DFT results

Calculations on the first transition state in the aqueous cleavage of the Si-O bond of Si(NHSiH3)(OSiH3)(OH)-OSiH3 (a cluster model of silicon oxynitride) by HF with H3O⁺ (3 further explicit waters, etchant at 1 mol/L, its parts already together, associative path; at this point: Si-F forms and H transfer) with B3LYP-D4/C-PCM yield a Si(central)–O(leaving) bond length of 1.608 Å, an imaginary frequency magnitude of 151 cm-1, an incipient Si–F bond length of 2.495 Å and an entering group–reaction centre–leaving group angle of 80 deg.
Calculations on the second transition state in the aqueous cleavage of the Si-O bond of Si(OH)3-OH by HF with H3O⁺ (3 further explicit waters, etchant at 1 mol/L, its parts already together, associative path; at this point: Si-O breaks) with B3LYP-D4/C-PCM yield a Si(central)–O(leaving) bond length of 2.232 Å and an imaginary frequency magnitude of 149 cm-1.
With B3LYP-D4/C-PCM, we obtain for the second transition state in the aqueous cleavage of the Si-O bond of SiF-O at a corner of the cage Si4O6, whose other corners bear H (a cluster model of SiO2) by F⁻ (3 further explicit waters, etchant at 1 mol/L, associative path; at this point: Si-O breaks) a Si(central)–O(leaving) bond length of 2.358 Å and an imaginary frequency magnitude of 179 cm-1.
With B3LYP-D4/C-PCM, we obtain for the first transition state in the aqueous cleavage of the Si-O bond of Si(OH)-O at a corner of the cage Si4O6, whose other corners bear H (a cluster model of SiO2) by F⁻ (3 further explicit waters, etchant at 1 mol/L, associative path; at this point: Si-F forms) a Si(central)–O(leaving) bond length of 1.660 Å, an imaginary frequency magnitude of 157 cm-1, an incipient Si–F bond length of 2.416 Å and an entering group–reaction centre–leaving group angle of 81 deg.
With B3LYP-D4/C-PCM, we obtain for the second transition state in the aqueous cleavage of the Si-O bond of SiH-O at a corner of the cage Si4O6, whose other corners bear H (a cluster model of hydrogen silsesquioxane) by water (helped by H3PO4) (3 further explicit waters, etchant at 1 mol/L, associative path; at this point: Si-O forms) a Si(central)–O(leaving) bond length of 1.716 Å, an imaginary frequency magnitude of 60 cm-1, an incipient Si–O bond length of 2.926 Å and an entering group–reaction centre–leaving group angle of 174 deg.
Calculations on the first transition state in the aqueous cleavage of the Si-O bond of Si(OSiH3)2(CH3)-OSiH3 (a cluster model of a low-k organosilicate) by water (helped by NH4⁺) (3 further explicit waters, etchant at 1 mol/L, associative path; at this point: Si-O forms and 2 H transfers) with B3LYP-D4/C-PCM yield a Si(central)–O(leaving) bond length of 1.827 Å, an imaginary frequency magnitude of 649 cm-1, an incipient Si–O bond length of 1.819 Å and an entering group–reaction centre–leaving group angle of 176 deg.
Calculations on the second transition state in the aqueous cleavage of the Si-O bond of Si(CH3)(OH)2-OSiH3 (a cluster model of a low-k organosilicate) by HO2⁻ (keeping its O-O bond) (3 further explicit waters, etchant at 1 mol/L, associative path; at this point: Si-O breaks) with B3LYP-D4/C-PCM yield a Si(central)–O(leaving) bond length of 2.304 Å and an imaginary frequency magnitude of 176 cm-1.
With B3LYP-D4/C-PCM, we obtain for the first intermediate in the aqueous cleavage of the Si-O bond of SiF3-OSiH3 (a cluster model of SiO2) by HCl (3 further explicit waters, etchant at 1 mol/L, its parts already together, associative path; at this point: adduct) a Si(central)–O(leaving) bond length of 1.629 Å.
Calculations on the second transition state in the aqueous cleavage of the Si-O bond of Si(OH)3-OSi(OH)3 (a cluster model of SiO2) by OH⁻ with N(CH3)4⁺ (3 further explicit waters, etchant at 1 mol/L, its parts already together, associative path; at this point: Si-O breaks) with B3LYP-D4/C-PCM yield a Si(central)–O(leaving) bond length of 2.231 Å and an imaginary frequency magnitude of 156 cm-1.
With B3LYP-D4/C-PCM, we obtain for the second transition state in the aqueous cleavage of the Si-O bond of Si(OSiH3)F2-OSiH3 (a cluster model of SiO2) by HO2⁻ (keeping its O-O bond) (3 further explicit waters, etchant at 1 mol/L, associative path; at this point: Si-O forms) a Si(central)–O(leaving) bond length of 1.715 Å, an imaginary frequency magnitude of 50 cm-1, an incipient Si–O bond length of 2.734 Å and an entering group–reaction centre–leaving group angle of 82 deg.
Calculations on the first intermediate in the aqueous cleavage of the Si-O bond of Si(OH)3-OAl(OH)3⁻ (a cluster model of a silicate of Al) by H3PO4 (3 further explicit waters, etchant at 1 mol/L, associative path; at this point: adduct) with B3LYP-D4/C-PCM yield a Si(central)–O(leaving) bond length of 1.634 Å.
Calculations on Si(NHSiH3)2(OH)-OSiH3 in water (reactant, before attack at the bond written as a dash) with B3LYP-D4/C-PCM yield a Si(central)–O(leaving) bond length of 1.642 Å.